Simulation summary

Q: What does DFT-PBEsol give for the B adatom on the (100) surface of Cu (copper) (Fm-3m) (unreconstructed, with the step along [011], on the vicinal (9 -1 1) surface with terraces 11.4 Å wide, one B per 7.6 Å of step, with B at the step, bonded to 2 Cu of the step's edge, 2 Cu of the terrace and 1 Cu beneath the surface) (remark: converged only to about 0.04 eV)?
A: The ΔΦ relative to the clean surface is 0.23 eV.